{"compound": "V_O–N complex near the a-Al2O3/a-InGaZn4O7 interface", "system": "6.4 Å into the amorphous InGaZn4O7 from interface 1", "method": "r²SCAN", "remark": "one site in one model; includes a wider rearrangement of the stack; not checked against measurements", "detachment energy of nitrogen as a free atom, with the charge state staying at +1 [eV]": 3.47}